{"compound": "ordered ZnS0.5Se0.5", "space_group": "#156", "system": "+1% isotropic strain within the (0001) plane", "method": "PBEsol", "lowest Γ-point phonon frequency excluding acoustic modes (imaginary reported as negative) [cm⁻¹]": 57.78, "mean high-frequency relative permittivity": 6.619}
{"compound": "AlGa4As5", "space_group": "R3m", "method": "MACE-MPA-0 (machine-learned potential)", "modulus of rigidity (Hill average) [GPa]": 33.73, "VRH-averaged elastic modulus E [GPa]": 86.93, "ν (Hill average)": 0.289, "empirical-model Hv [GPa]": 5.093, "isotropic aggregate V_P [km s⁻¹]": 4.867, "transverse sound velocity v_t of the polycrystalline aggregate [km s⁻¹]": 2.653}
{"compound": "LaPrV2O6", "space_group": "#123", "method": "CHGNet 0.3.0 (machine-learned potential)", "mean atomic volume [Å3/atom]": 12}
{"compound": "C49 titanium disilicide", "space_group": "#63", "method": "PW91", "average DOS within approximately ±0.2 eV of the Fermi level [states/eV per atom]": 0.261}
{"compound": "Al3P2As", "space_group": "#44", "system": "+1.6% isotropic strain within the (001) plane", "method": "GW (G0W0 from PBE)", "calculated band gap [eV]": 2.0}
{"compound": "ordered Sn0.25Ge0.75O2", "space_group": "#3", "system": "uniaxial strain ε = +1% along [001]", "method": "r2SCAN", "mean atomic volume [Å3/atom]": 10}
{"compound": "W2Mo2S7Se", "space_group": "#8", "method": "GFN1-xTB (tight binding)", "electron effective mass m* [m_0]": 0.92}
{"compound": "W2MoGe3Si3", "space_group": "#8", "method": "PBEsol", "minimum first-shell coordination distance d_min of W [Å]": 2.596, "longest W bond length in the first coordination shell [Å]": 2.718}